{"formula": "amorphous In-Ga-Zn-O (In:Ga:Zn = 1:3:2)", "case": "O atom (neighbours Ga at 1.80 Å (which has 5 O), Zn at 2.00 Å (5 O), In at 2.12 Å (5 O); 3.04 Å from the defect) at an O vacancy (charge +2; the missing O was bonded to 2 Ga and 1 Zn; nearest metals Ga at 1.9 Å, Zn at 2.1 Å, Ga at 2.6 Å, Ga at 3.2 Å and Zn at 3.3 Å)", "xc": "r²SCAN with a full core hole", "remark": "such values missed their lab check; a learned potential made the glass", "change in oxygen K-edge X-ray absorption onset energy from that of the same atom without the defect [eV]": -1.05, "change in oxygen K-edge X-ray absorption centroid energy from that of the same atom without the defect [eV]": 0.05}
{"formula": "HfZrO4", "sg": "Pc", "case": "W on Hf's site next to interstitial H, polar orthorhombic phase, Hf and Zr in alternate (001) planes, charge +1, spin 1, about C1 symmetry, nucleus: Hf with 7 O at 2.04 to 2.26 Å, 3.48 Å from the atom with the most spin", "xc": "r²SCAN on HSE06 geometries", "net spin within the atom's Voronoi cell [electrons]": 0.005}
{"formula": "α-quartz SiO2", "sg": "P3_221", "case": "O monovacancy next to Zr replacing Si, ground-state structure at each charge state q", "xc": "HSE", "remark": "the supercell may bias an open shell's anisotropy; not checked against measurements", "ΔEf (q = -1, EF = E_VBM) at a hydrostatic volume change ΔV/V0 = -1.5% [meV]": 59, "ΔEf (q = -1, EF = E_VBM) at a hydrostatic volume change ΔV/V0 = +1.5% [meV]": -62, "ΔE_form (-2% biaxial strain, (001) plane, q = -1, EF at VBM) [meV]": 138, "ΔE_form (+2% biaxial strain, (001) plane, q = -1, EF at VBM) [meV]": -203, "formation enthalpy change of the defect in charge state -1 with uniaxial loading along [100] to -1% strain, preferred orientation, Fermi energy at the valence-band edge [meV]": 13, "formation enthalpy change of the defect in charge state -1 with uniaxial loading along [100] to +1% strain, preferred orientation, Fermi energy at the valence-band edge [meV]": -80}
{"formula": "gas-phase conversion of TiBr2I2 to TiBrI3 via protonolysis by HI with release of HBr", "xc": "transition-state theory with Eckart tunneling on PBE0-D3(BJ)//ωB97X-D3(BJ)", "remark": "the same calculation in ωB97M-V missed its lab check on rates", "log10 k_HPL at 100 °C (k in cm³/molecule/s)": -20.0, "log10 k_HPL at 200 °C (k in cm³/molecule/s)": -18.5, "log10 k_HPL at 300 °C (k in cm³/molecule/s)": -17.5, "log10 k_HPL at 400 °C (k in cm³/molecule/s)": -16.7}
{"formula": "amorphous In-Ga-Zn-O (In:Ga:Zn = 3:2:1)", "case": "O atom (neighbours Ga at 1.84 Å (which has 4 O), Zn at 2.11 Å (5 O), In at 2.18 Å (6 O), In at 2.20 Å (6 O)), defect-free quenched configuration #5, spectral broadening 1 eV, measured ZnO peak used as the energy calibration standard", "xc": "r²SCAN with a full core hole", "remark": "not checked against measurements; a learned potential made the glass", "O K-edge absorption intensity at the top of peak 1 of 2 (as a cross section) [Mb]": 1.14, "O K-edge XAS peak cross-section (peak 2 of 2) [Mb]": 0.59}
{"formula": "amorphous HfO2/amorphous Al2O3 heterostructure", "case": "O atom (bonded to 2 Al at 1.73 to 2.11 Å and 1 Hf at 2.00 Å; 3.4 Å from the defect's centre; 0.5 Å into the amorphous Al2O3 from the interface) at interstitial H (charge +1; 1.9 Å into the amorphous Al2O3 from the interface) in a stack", "xc": "HSE06 ΔSCF", "remark": "atoms' shifts narrowly missed their lab check; one small model of the interface", "O 1s BE shift (reference: mean peak position inside the amorphous Al2O3, defect absent) [eV]": 0.31}
{"formula": "first transition state encountered when aqueous F⁻ breaks the Si-O bond of Si(OH)2F-OSi(OH)3 (a cluster representing SiO2)", "case": "4 further explicit waters, etchant at 1 mol/L, associative path; at this point: Si-F forms", "xc": "B3LYP-D4/C-PCM", "Si–O(leaving group) distance [angstrom]": 1.622, "imag. freq. (abs. value) [cm⁻¹]": 189, "internuclear distance of the nascent Si–F bond [angstrom]": 2.296, "angle of the bond being formed to the leaving-group bond [°]": 85}
{"formula": "adsorbate-free buckled-dimer Si(100)-p(2×2) surface", "case": "one impact of a neutral 50 eV Xe atom, at normal incidence, aiming point 0.1 Å from the highest Si atom, line of incidence 0.10 Å from surface Si and 1.82 Å from Si at a depth of 1.4 Å, substrate at 0 K, depths relative to the highest substrate atom, positive into the substrate", "xc": "r²SCAN molecular dynamics", "remark": "one trajectory, not a mean", "r(projectile–nearest atom) at t = 1.3 fs [angstrom]": 4.15, "r(projectile–nearest atom) at t = 8.9 fs [angstrom]": 3.50, "r(projectile–nearest atom) at t = 16.5 fs [angstrom]": 2.86, "r(projectile–nearest atom) at t = 24.2 fs [angstrom]": 2.27, "r(projectile–nearest atom) at t = 32.2 fs [angstrom]": 1.85, "r(projectile–nearest atom) at t = 34 fs [angstrom]": 1.83}